Computed values

| crystal | system | theory | remark | result |
|---|---|---|---|---|
| CHCCHC/Ir(100) | - | RPBE//rev-vdW-DF2 | the same calculation in rev-vdW-DF2 missed its lab check | formation energy relative to CH₄(g) and H₂(g) 4.94 eV |
| Zr(MeCp)(CH3) adsorbed on Si-terminated ZrSi2(021) (axes c < a < b) | - | RPBE//rev-vdW-DF2 | the same calculation in rev-vdW-DF2 missed its lab check | formation energy referenced to solid Zr and gas-phase CH₄ and H₂ 5.99 eV |
| CH₃CHOH on Ru(0001) with 2.9 TMM nm⁻² preadsorbed | 1.02 nm² cell, tmm: trimethylenemethane | r²SCAN+rVV10//rev-vdW-DF2 | the same calculation in rev-vdW-DF2 missed its lab check on clean surfaces | ΔEf (vs. CH₄(g), H₂O(g), H₂(g)) 2.23 eV; shift in adsorption energy vs. the clean surface (positive if weaker) 0.99 eV |
| O_i near the a-HfO₂/a-In₂O₃ interface | 2.3 Å into the amorphous In₂O₃ layer from interface #2, charge-+2 geometry bonded to 1 In + 1 O, charge--2 geometry bonded to 3 In, EF at a-In₂O₃ VBM, against the O₂ molecule | hybrid DFT (HSE06) | one site in one model; not converged with the cell's size; not checked against measurements | E_f (q = +2) -1.29 eV; E_f (q = +1) -0.24 eV |